Crystal  Symmetry  Functional  Result
cobalt indium arsenide (Co$_{6}$InAs$_{4}$)  P$\bar{6}$m2  r²SCAN  modulus of rigidity (G) 51.4 GPa; Young's modulus (Y) 138 GPa; Poisson ratio (ν) 0.34; density ρ 8.79 g/cm3; bulk modulus under hydrostatic loading 145 GPa; universal anisotropy index A^U 0.19
thallium manganese tin bromide (TlMnSnBr$_{6}$)  P312  HSE06  calculated band gap 0.8 eV
RaEuHfSnO$_{6}$  F$\bar{4}$3m  r²SCAN  opposite-spin valence band edge below the VBM 3.53 eV; conduction band edge splitting ΔE$_{c}$ between spin channels 0.16 eV
titanium iron rhodium silicide (TiFeRhSi)  F$\bar{4}$3m  r²SCAN  average volume per atom 13 Å^3/atom
intermetallic ScHf$_{4}$Ru$_{5}$  P4/mmm  r²SCAN  principal component of the electric field gradient at the scandium site -0.22 ×10²¹ V/m²; Sc-site field-gradient asymmetry parameter 0.00; unsigned quadrupole coupling constant (QCC) of Sc 1.18 MHz; maximum scandium nuclear quadrupole resonance (NQR) frequency 0.253 MHz
CaMnO3  Cmcm  r2SCAN+U shifted to the HSE06 gap  E$_{onset}$ (direct absorption, α = 1/μm) 3.18 eV; calculated absorption edge offset above E$_{g}$ 0.46 eV; E$_{onset}$ (direct absorption, α = 10/μm) 3.25 eV; absorption coefficient at 589 nm from direct transitions 0.00 per μm; η$_{max}$ of an ideal 0.5 μm thick solar cell (direct transitions only) 2.7 %
C$_{4}$H$_{2}$Cl$_{2}$O$_{3}$  P$\bar{1}$  r2SCAN+rVV10  average volume per atom 13 Å^3/atom
Ca2IrN2  I4/mmm  r²SCAN  magnitude of m$_{s}$(Ir) with SOC 0.18 μB
hafnium titanium nickel antimonide (Hf$_{3}$Ti$_{3}$NiSb$_{2}$)  P$\bar{6}$2m  r²SCAN  unsigned quadrupole coupling constant (QCC) of Ti 6.88 MHz; maximum titanium nuclear quadrupole resonance (NQR) frequency 1.38 MHz; principal component of the electric field gradient at the nickel site 2.41 ×10²¹ V/m²; Ni-site field-gradient asymmetry parameter 0.08; unsigned quadrupole coupling constant (QCC) of Ni 9.43 MHz; maximum nickel nuclear quadrupole resonance (NQR) frequency 4.72 MHz
intermetallic Ti$_{4}$NiZn$_{5}$  P4/mmm  r²SCAN  ħω_p (intraband, unscreened) 4.23 eV; unscreened plasma energy (minimum over polarisation directions) 3.06 eV; lowest bulk plasmon energy 15.00 eV; localized surface plasmon resonance quality factor −ε$_{1}$/ε$_{2}$ at 633 nm 0.05; fraction of incident sunlight absorbed by an opaque specimen 43 %; light transmittance τ$_{v}$ of a 10 nm layer 29 %
VRhIr2  Ama2  r²SCAN  reflectivity at 450 nm 71 %; reflectivity at 550 nm 68 %; reflectivity at 633 nm 67 %; reflectivity at 650 nm 66 %
C$_{10}$H$_{10}$N$_{4}$O$_{2}$S$_{2}$  P$\bar{1}$  r2SCAN+rVV10 shifted to the HSE06 gap  n$_{∞}$ 1.79; high-frequency relative permittivity 3.20; n(589 nm) 1.83; optical birefringence (λ → ∞) 0.183; birefringence at 589 nm 0.205; V-number 25